At the r2SCAN with a full core hole level, an O atom (of a hydroxyl; neighbours Ga at 1.85 Å (which has 4 O), Zn at 2.00 Å (4 O); H at 0.974 Å; 0.97 Å from the defect) at interstitial H (charge +1; as a hydroxyl; nearest metals Ga at 2.4 Å, Zn at 2.5 Å, Ga at 3.2 Å, Ga at 3.3 Å and In at 3.4 Å) in non-crystalline InGaZnO4 formed by cooling at 270 kelvin per picosecond (1 eV broadening applied, energy calibrant: measured ZnO peak) (remark: not checked against measurements; a learned potential made the glass) shows a maximum cross section σ_max of the sole O K-edge absorption peak of 1.83 Mb.
According to r2SCAN with half a core hole, an O atom (neighbours Ga at 1.87 Å (which has 5 O), Zn at 1.94 Å (4 O), Ga at 2.07 Å (5 O), Zn at 2.21 Å (5 O)) in amorphous Ga-Zn oxide (Ga:Zn = 1:1) (defect-free, quenched sample 8, 1 eV broadening, energy scale calibrated to ZnO's measured peak) (remark: not checked against measurements; a learned potential made the glass) has an O K-edge absorption cross section at the 1st of 4 peaks of 1.07 Mb, an O K-edge absorption cross section at the 2nd of 4 peaks of 0.80 Mb, a maximum cross-section of the 3rd of 4 peaks in the O K-edge absorption spectrum of 1.02 Mb and an O K-edge NEXAFS peak height (absolute cross section, 4th of 4 peaks) of 0.53 Mb.
At the r2SCAN with a full core hole level, an O atom (of a hydroxyl; neighbours Zn at 2.05 Å (which has 4 O), Zn at 2.12 Å (4 O), In at 2.25 Å (6 O); H at 0.971 Å; 0.97 Å from the defect) at interstitial H (charge +1; as a hydroxyl; nearest metals Zn at 2.4 Å, Zn at 2.5 Å, In at 2.7 Å, In at 2.7 Å and Zn at 3.0 Å) in amorphous indium zinc oxide with an atomic In:Zn ratio of 1:2 (1 eV broadening applied, energy calibrant: measured ZnO peak) (remark: not checked against measurements; a learned potential made the glass) shows an O K-edge absorption cross section at the 1st of 3 peaks of 1.59 Mb, an O K-edge absorption cross section at the 2nd of 3 peaks of 0.81 Mb and a maximum cross-section of the 3rd of 3 peaks in the O K-edge absorption spectrum of 0.48 Mb.
According to LAK with a full core hole on r2SCAN geometries, the mean spectrum of 8 random O atoms in amorphous indium gallium oxide with an atomic In:Ga ratio of 2:1 (undefected host, quenched structure no. 4, broadening width 1 eV, energies corrected to reproduce the experimental peak in ZnO) (remark: not checked against measurements; a learned potential made the glass) has an O K-edge absorption cross section at the 1st of 2 peaks of 0.96 Mb and an O K-edge absorption cross section at the 2nd of 2 peaks of 0.82 Mb.